Sc₂MnCuIn₄ (Amm2, orthorhombic) by DFT-LDA => electronic density of states near the Fermi level (within about 0.2 eV) 0.719 states/eV per atom, spin polarisation near the Fermi level -46.53 %, maximum local spin moment 2.802 μB
YCdAl₄ (F4̄3m, cubic) by AM05 => electronic density of states near the Fermi level (within about 0.2 eV) 0.716 states/eV per atom
cubic perovskite BaNbO₃ (Pm3̄m, cubic), biaxially strained by -0.5% in the (111) plane by HSE => electronic density of states near the Fermi level (within about 0.2 eV) 0.174 states/eV per atom
W₅Ag₃ (C2/m, monoclinic) by DFT-LDA => electronic density of states near the Fermi level (within about 0.2 eV) 0.744 states/eV per atom
Hf₆SnBi₂ (P6̄2m, hexagonal), [0001] axis strained uniaxially by -3% by GGA-PBEsol => electronic density of states near the Fermi level (within about 0.2 eV) 0.687 states/eV per atom, E(ε) − E(0) 6.606 meV per atom, σ_uniaxial (tensile > 0) -2.546 GPa
Ba₂CoAl (R3m, rhombohedral) by SOGGA => electronic density of states near the Fermi level (within about 0.2 eV) 1.091 states/eV per atom, mean Fermi speed 2.160 10⁵ m/s
ScHfPb (P4/nmm, tetragonal) by v2-sregTM => electronic density of states near the Fermi level (within about 0.2 eV) 0.613 states/eV per atom
Ta5Se4 (I4/m) by GAM => electronic density of states near the Fermi level (within about 0.2 eV) 0.560 states/eV per atom
Pt₃CuAl₄ (Pmmm, orthorhombic) by AM05 => electronic density of states near the Fermi level (within about 0.2 eV) 0.252 states/eV per atom
HfTiS₂Se₂ (P3̄m1, trigonal), +1% (0001) biaxial strain, out-of-plane dimension fixed by rev-vdW-DF2 => electronic density of states near the Fermi level (within about 0.2 eV) 0.272 states/eV per atom, E(ε) − E(0) 1.537 meV per atom, mean in-plane normal stress in the tension-positive convention 1.361 GPa
Hf₄Mo (R3̄m, rhombohedral) by r²SCAN => electronic density of states near the Fermi level (within about 0.2 eV) 0.777 states/eV per atom
Sc2PdSb3 (P-4m2) by GGA-PBEsol (remark: doubtful) => electronic density of states near the Fermi level (within about 0.2 eV) 0.635 states/eV per atom
LaAgPb₂Al (I4̄m2, tetragonal) by HSE => electronic density of states near the Fermi level (within about 0.2 eV) 0.284 states/eV per atom
Cu₃Se₂ (R32, rhombohedral) by optB86b-vdW => electronic density of states near the Fermi level (within about 0.2 eV) 0.827 states/eV per atom
Zr₂GeC MAX phase, biaxially strained by +0.75% in the (0001) plane by WC => electronic density of states near the Fermi level (within about 0.2 eV) 0.377 states/eV per atom
MnFe₅Pt₂ (I4/mmm, tetragonal), same cell size and shape as MnFe₅Co₂ by LAK => electronic density of states near the Fermi level (within about 0.2 eV) 0.519 states/eV per atom, spin polarisation near the Fermi level -56.92 %, maximum local spin moment 3.036 μB
MgVN2 (P63/mmc) by AM05 => electronic density of states near the Fermi level (within about 0.2 eV) 0.466 states/eV per atom, spin polarisation near the Fermi level -24.81 %, maximum local spin moment 0.503 μB
A7 P (R-3m), -1% biaxial strain in the (0001) plane by HSE12s => electronic density of states near the Fermi level (within about 0.2 eV) 0.140 states/eV per atom
TaSn₂S₂Se₄ (C2/m, monoclinic) by DFT-LDA => electronic density of states near the Fermi level (within about 0.2 eV) 0.223 states/eV per atom
TiNbZn4 (F-43m), -3% biaxial strain in the (001) plane by OFR2 => electronic density of states near the Fermi level (within about 0.2 eV) 1.007 states/eV per atom
Tl₄Se₅Te (I4/m, tetragonal), 0.5 GPa by rMS-RPBEl => electronic density of states near the Fermi level (within about 0.2 eV) 0.499 states/eV per atom
LiYbAg2Sb2 (P-3m1), -1.5% biaxial strain in the (0001) plane by r²SCAN (remark: doubtful: the average over energy may be far from the value at the Fermi level itself, and can even change the other way) => electronic density of states near the Fermi level (within about 0.2 eV) 1.141 states/eV per atom
MnFeCo2Ni4 (Pmm2), -4.5% biaxial strain in the (001) plane by revTPSS => electronic density of states near the Fermi level (within about 0.2 eV) 0.835 states/eV per atom, spin polarisation near the Fermi level -41.74 %, maximum local spin moment 3.168 μB
CuCdGe₂As₄ (I4̄, tetragonal) by WC (remark: doubtful: the average over energy may be far from the value at the Fermi level itself, and can even change the other way) => electronic density of states near the Fermi level (within about 0.2 eV) 0.460 states/eV per atom
Fe₇Al (I4/mmm, tetragonal) by HSE => electronic density of states near the Fermi level (within about 0.2 eV) 0.398 states/eV per atom, spin polarisation near the Fermi level -39.32 %, maximum local spin moment 2.871 μB
Hf₂Mn₃Ga (R3̄m, rhombohedral), 5 GPa by SCAN => electronic density of states near the Fermi level (within about 0.2 eV) 0.748 states/eV per atom
La4Ge2SSe (Cmmm), at 1 GPa by MS-B86bl => electronic density of states near the Fermi level (within about 0.2 eV) 0.261 states/eV per atom
In₄Sn₃ (R3̄m, rhombohedral) by GGA-PBEsol => electronic density of states near the Fermi level (within about 0.2 eV) 0.545 states/eV per atom
TiN (P-6m2) by r²SCAN => electronic density of states near the Fermi level (within about 0.2 eV) 0.441 states/eV per atom, mean Fermi speed 2.925 10⁵ m/s, spin polarisation near the Fermi level 39.39 %, Hill-averaged shear modulus G_H 171.3 GPa, Hill Young's modulus E_H 422.1 GPa, C11 524.5 GPa; vs observed: TiN (Fm-3m): Young's modulus 340 GPa; TiN (cubic, Fm-3m): shear modulus 192 GPa
CaLa₂Ni₄Ga₂ (C2/m, monoclinic) by TASK => electronic density of states near the Fermi level (within about 0.2 eV) 0.560 states/eV per atom
WPd₇Pt (Imm2, orthorhombic) by r²SCAN => electronic density of states near the Fermi level (within about 0.2 eV) 0.715 states/eV per atom
Sr2Cr2O5 (Pmmm), no spin by revTPSS (remark: doubtful) => electronic density of states near the Fermi level (within about 0.2 eV) 0.687 states/eV per atom